First-principles data

* Li2MgZnN2 in R3m: DFT-r2SCAN electron band mass 0.22 m0
* tetragonal Ag2 Be1 S4 Si1 in I-4: r²SCAN+SOC electron band mass 0.26 m0
* Ba2AgSbO6 in I4/m: N12 electron band mass 1.98 m0
* tetragonal Hf1 O6 Sr2 Zr1 in I4/m: r²SCAN+D3(BJ)-ATM electron band mass 0.67 m0